At the HSE12 level, a sheet of Sn2SeTe (on the lattice of Ge2SeTe) (remark: doubtful: this k-mesh is coarse for a metal) shows a work function φ of 3.33 eV.
At the PBEsol level, a sheet of TaPtSe2Te2 (remark: doubtful) shows a work function φ of 4.38 eV.
According to HSE06, a two-dimensional structure of Ge₂S₃Te (biaxially strained in plane by -0.8%) has a work function φ of 5.19 eV.
According to LDA, a two-dimensional structure of Bi₄GeSe₈Sn (remark: doubtful) has a work function φ of 5.77 eV.
At the r2SCAN-L level, a two-dimensional structure of HfS₆TaZr (biaxially strained in plane by +1.2%) shows a work function φ of 5.17 eV.
According to LDA, a two-dimensional structure of CuCl₂ (copper(II) chloride) (remark: doubtful) has a work function φ of 6.76 eV.
At the r²SCAN level, a sheet of GeSeTe (-1% biaxial strain in its plane) (remark: doubtful) shows a work function φ of 5.26 eV.
At the r²SCAN level, a sheet of MgC12 shows a work function φ of 3.37 eV.
At the PBEsol level, a two-dimensional structure of MoS₂Se₂Ta (+1% uniaxial strain along the shortest lattice vector) (remark: doubtful) shows a work function φ of 5.87 eV.
At the r²SCAN level, a two-dimensional structure of O₆OsRe (biaxially strained in plane by +3.2%) (remark: doubtful) shows a work function φ of 6.25 eV.